* double perovskite AlCa2O6Ta: r2SCAN meta-GGA hole effective mass at 27 degrees from the direction perpendicular to the ab plane 3.5 m₀, valence-band hole effective mass at an angle of 27° to a 4.0 m₀, mh* along b 4.7 m₀
* I4LiMnRb in I-4: r2SCAN+U+rVV10 energy separation to the next valence band of the same spin 0.42 eV
* Cu4GaY5 in P4/mmm: r2SCAN meta-GGA closest Y–Cu contact distance 2.99 Å, closest Y–Ga contact distance 3.07 Å
* Al2Au5Y in Immm: r2SCAN meta-GGA spectral width of the indefinite-permittivity range 0.00 eV, average interband contribution to Im(ε) in the 800–2500 nm range 50
* AsBaO6Pd in P312: r2SCAN meta-GGA color coordinate L* 49, a* value -6, b* coordinate in CIELAB colour space -9, C* 10
* ZnC4N2S4O8F12 in P21/c: r2SCAN+rVV10 Zn 3d orbital occupancy per atom 10, normalized first moment of the occupied Zn 3d projected density of states about the VBM -3.87 eV, C 2p orbital occupancy per atom 1.5, normalized first moment of the occupied C 2p projected density of states about the VBM -7.81 eV, N 2p orbital occupancy per atom 4.0, normalized first moment of the occupied N 2p projected density of states about the VBM -2.22 eV
* CdCl6KRu in P312: r2SCAN+rVV10 energy separation to the next valence band of the same spin 0.02 eV
* Cr4RhTa5 in P4/mmm: r2SCAN meta-GGA unscreened intraband plasma energy 4.07 eV, minimum unscreened plasma energy over polarizations 2.95 eV, lowest plasmon excitation energy 22.37 eV, percentage of solar radiation absorbed by an opaque slab 41 %, visible light transmission (VLT) through a 10 nm film 16 %, spectral width of the indefinite-permittivity range 0.00 eV
* Ca3Cu2Zn2P4 in P-3m1: r2SCAN meta-GGA shear modulus G 54.1 GPa, elastic modulus 132 GPa, Poisson ratio 0.22, ρ_calc 4.07 g/cm3, bulk modulus B 76.1 GPa, universal elastic anisotropy index 0.34
* OsBr2Cl8 in C2/m: HSE06 hybrid DFT theoretical bandgap 0.39 eV
* Mo3Si3Ti2 in Ibam: r2SCAN meta-GGA ΔHf -0.62 eV atom⁻¹
* AgO8S2Ti in C2/m: r2SCAN+U Ag 4d orbital occupancy per atom 10, normalized first moment of the occupied Ag 4d projected density of states about the VBM -1.73 eV, Ti 3d orbital occupancy per atom 2.1, normalized first moment of the occupied Ti 3d projected density of states about the VBM -3.23 eV, S 3p orbital occupancy per atom 1.2, normalized first moment of the occupied S 3p projected density of states about the VBM -8.26 eV
* I2S2Ti in C2/m: r2SCAN+rVV10 Ti 3d orbital occupancy per atom 2.7, S 3p orbital occupancy per atom 4.2, I 5p orbital occupancy per atom 5.3, normalized first moment of the occupied I 5p projected density of states about the VBM -1.89 eV
* AlMg4Rh2Si in P-6m2: r2SCAN meta-GGA absorption cross section per unit volume of a small sphere in water from 400 to 700 nm 17 μm²/μm³, absorption cross section per unit volume of a small sphere in water from 700 to 1350 nm 4.7 μm²/μm³
* BiCSbSc4 in Cmcm: r2SCAN meta-GGA ΔHf -0.91 eV atom⁻¹
* cesium iron pyrophosphate (CsFeP2O7) in P2_1/c: r2SCAN+U mean Bader basin volume V_Bader of Cs 33.7 Å3, mean Bader basin volume V_Bader of Fe 7.5 Å3, mean Bader basin volume V_Bader of P 2.8 Å3, mean Bader basin volume V_Bader of O 15.5 Å3
* Nb2Pd9Te in P4/mmm: r2SCAN meta-GGA Te 5p orbital occupancy per atom 4.2, occupied Te 5p band centre relative to EF -4.33 eV
* La3N2Sn in Pmmn: r2SCAN+rVV10 absorption cross section per unit volume of a small sphere in water from 400 to 700 nm 13 μm²/μm³, absorption cross section per unit volume of a small sphere in water from 700 to 1350 nm 6.0 μm²/μm³
* Sc2MgAu4Sn in R-3m: r2SCAN meta-GGA unscreened intraband plasma energy 4.26 eV, lowest plasmon excitation energy 11.84 eV, plasmonic quality factor −ε1/ε2 at 633 nm 0.44, percentage of solar radiation absorbed by an opaque slab 37 %, visible light transmission (VLT) through a 10 nm film 28 %, spectral width of the indefinite-permittivity range 0.00 eV
* Ti3Se4 in C2/m: r2SCAN meta-GGA Ti 3d orbital occupancy per atom 2.8, occupied Ti 3d band centre relative to EF -2.49 eV, Se 4p orbital occupancy per atom 4.6, occupied Se 4p band centre relative to EF -4.04 eV
* Br5Ga2Sc in C2/c: r2SCAN+rVV10 electron DOS mass mde 2.4 m₀, effective DOS Nc (T = 300 K) 9.4e+19 cm^-3, energy separation to the next conduction band 0.08 eV, hole effective mass 1.8 m₀, density-of-states mass md* for holes 4.6 m₀, VB effective density of states at 300 K 2.5e+20 cm^-3
* Pd2As2O7 in C2/c: r2SCAN meta-GGA elastic modulus c44 50.7 GPa, elastic modulus c55 36.5 GPa, elastic modulus c66 38.6 GPa, elastic modulus c15 -14.2 GPa, elastic modulus c25 12.8 GPa, elastic modulus c35 13.5 GPa
* AgBiP2Se6 in R-3: r2SCAN+rVV10 mean Bader basin volume V_Bader of Ag 20.3 Å3, mean Bader basin volume V_Bader of Bi 24.1 Å3, mean Bader basin volume V_Bader of P 15.1 Å3, mean Bader basin volume V_Bader of Se 30.4 Å3
* Pd2RhTe6 in P-31m: r2SCAN+rVV10 color coordinate L* 84, a* value 0.00, b* coordinate in CIELAB colour space -1, C* 1